Computed values

Q: What does r2SCAN+rVV10 give for AgGeTe3 in Cc?
A: The per-atom electron population of the occupied Ag(4d) states is 9.9, the occupied Ag 4d band centre relative to the VBM is -3.84 eV, the per-atom electron population of the occupied Ge(4s) states is 1.4, the occupied Ge 4s band centre relative to the VBM is -9.34 eV, the per-atom electron population of the occupied Ge(4p) states is 2.5 and the per-atom electron population of the occupied Te(5s) states is 1.8.

Q: What does DFT (r2SCAN) give for cubic ScHfPdPt in F-43m?
A: The per-atom electron population of the occupied Sc(3d) states is 1.8, the normalized first moment of the occupied Sc 3d projected density of states about E_F is -2.88 eV, the per-atom electron population of the occupied Hf(5d) states is 2.9, the normalized first moment of the occupied Hf 5d projected density of states about E_F is -3.07 eV, the per-atom electron population of the occupied Pd(4d) states is 9.2 and the normalized first moment of the occupied Pd 4d projected density of states about E_F is -3.84 eV.

Task: estimate the r2SCAN+U result for monoclinic Sr2MnCmO6 in P21/c.
Answer: per-atom electron population of the occupied O(2p) states 5.0 and normalized first moment of the occupied O 2p projected density of states about E_F -2.66 eV

Task: estimate the DFT (r2SCAN) result for trigonal AgGa2Al in P3m1.
Answer: per-atom electron population of the occupied Al(3p) states 1.9 and normalized first moment of the occupied Al 3p projected density of states about E_F -4.78 eV

Task: estimate the DFT (r2SCAN) result for monoclinic La4Pd2N in C2/m.
Answer: per-atom electron population of the occupied La(5d) states 1.9, normalized first moment of the occupied La 5d projected density of states about E_F -1.90 eV, per-atom electron population of the occupied La(4f) states 0.2, normalized first moment of the occupied La 4f projected density of states about E_F -2.00 eV, per-atom electron population of the occupied Pd(4d) states 9.2 and normalized first moment of the occupied Pd 4d projected density of states about E_F -3.27 eV

Task: estimate the DFT (r2SCAN) result for tetragonal NbRh3In2 in P4/mmm.
Answer: per-atom electron population of the occupied In(5p) states 2.1 and normalized first moment of the occupied In 5p projected density of states about E_F -4.12 eV

Task: estimate the DFT (r2SCAN) result for monoclinic Li3LaCe2S6 in C2/m.
Answer: per-atom electron population of the occupied La(5d) states 1.7, per-atom electron population of the occupied La(4f) states 0.2, occupied La 4f band centre relative to the VBM -2.70 eV, per-atom electron population of the occupied Ce(5d) states 1.7, per-atom electron population of the occupied Ce(4f) states 1.2 and occupied Ce 4f band centre relative to the VBM -0.36 eV

Task: estimate the DFT (r2SCAN) result for orthorhombic ZrAu2Zn in Pmmn.
Answer: per-atom electron population of the occupied Zr(4d) states 3.4, normalized first moment of the occupied Zr 4d projected density of states about E_F -2.74 eV, per-atom electron population of the occupied Au(5d) states 9.6, normalized first moment of the occupied Au 5d projected density of states about E_F -5.16 eV, per-atom electron population of the occupied Zn(3d) states 10 and normalized first moment of the occupied Zn 3d projected density of states about E_F -7.55 eV

Task: estimate the r2SCAN+rVV10 result for rhombohedral CsIn2AcI6 in R3.
Answer: per-atom electron population of the occupied Ac(5f) states 0.4, occupied Ac 5f band centre relative to the VBM -2.12 eV, per-atom electron population of the occupied I(5p) states 5.3 and occupied I 5p band centre relative to the VBM -2.32 eV

Task: estimate the DFT (r2SCAN) result for FeCo3 in I4/mmm.
Answer: per-atom electron population of the occupied Fe(3d) states 6.7, normalized first moment of the occupied Fe 3d projected density of states about E_F -2.98 eV, per-atom electron population of the occupied Co(3d) states 7.8 and normalized first moment of the occupied Co 3d projected density of states about E_F -2.75 eV

Q: What does DFT (r2SCAN) give for SrNiGa6 in P4/mmm?
A: The per-atom electron population of the occupied Ni(3d) states is 8.9, the normalized first moment of the occupied Ni 3d projected density of states about E_F is -2.05 eV, the per-atom electron population of the occupied Ga(4s) states is 1.1, the normalized first moment of the occupied Ga 4s projected density of states about E_F is -6.76 eV, the per-atom electron population of the occupied Ga(4p) states is 2.2 and the normalized first moment of the occupied Ga 4p projected density of states about E_F is -3.56 eV.

Task: estimate the DFT (r2SCAN) result for orthorhombic BaNiSn in Pnma.
Answer: per-atom electron population of the occupied Ba(5p) states 6.0, normalized first moment of the occupied Ba 5p projected density of states about E_F -13.96 eV, per-atom electron population of the occupied Ni(3d) states 9.0, normalized first moment of the occupied Ni 3d projected density of states about E_F -1.63 eV, per-atom electron population of the occupied Sn(5s) states 1.7 and normalized first moment of the occupied Sn 5s projected density of states about E_F -7.36 eV

Q: What does r2SCAN+rVV10 give for triclinic C26H28CoF2N4O10 in P-1?
A: The per-atom electron population of the occupied N(2p) states is 3.7, the occupied N 2p band centre relative to the VBM is -5.50 eV, the per-atom electron population of the occupied H(1s) states is 0.6, the occupied H 1s band centre relative to the VBM is -7.18 eV, the per-atom electron population of the occupied Co(3d) states is 7.2 and the occupied Co 3d band centre relative to the VBM is -1.67 eV.

Task: estimate the DFT (r2SCAN) result for monoclinic Sm2SiO4Te.
Answer: per-atom electron population of the occupied Te(5s) states 1.7, occupied Te 5s band centre relative to the VBM -10.25 eV, per-atom electron population of the occupied Te(5p) states 4.7 and occupied Te 5p band centre relative to the VBM -1.70 eV

Task: estimate the r2SCAN+rVV10 result for triclinic RaAl2(CO3)2(OH)4·3H2O in P-1.
Answer: per-atom electron population of the occupied O(2p) states 5.0 and occupied O 2p band centre relative to the VBM -2.97 eV

Task: estimate the DFT (r2SCAN) result for rhombohedral YScAsSe in R3m.
Answer: per-atom electron population of the occupied Y(4d) states 2.1, per-atom electron population of the occupied Sc(3d) states 1.8, normalized first moment of the occupied Sc 3d projected density of states about E_F -2.97 eV, per-atom electron population of the occupied As(4s) states 1.5, normalized first moment of the occupied As 4s projected density of states about E_F -11.33 eV and per-atom electron population of the occupied As(4p) states 4.0